Computed values

ordered Hf0.75Zr0.25O2 [Pmm2], neutral vacancy on the hafnium sublattice (site 2 of 2), 24-atom cell by PBEsol => maximum site-projected spin moment 0.605 Bohr magnetons
Ca3PbI8 [P-3m1] by PET-MAD-S 1.6+D3(BJ) (machine-learned potential) => E_f -1.84 eV atom⁻¹
α′-CoFe(110) slab, 6.0 Å film by PBEsol => net magnetic moment μ 2.25 μ_B/atom
ordered InP0.5Sb0.5 [R3m], substitutional sulfur impurity at the phosphorus site, 1 in 7 by PBEsol (remark: doubtful: it includes the strain energy of another functional's geometry) => substitutional energy -0.26 eV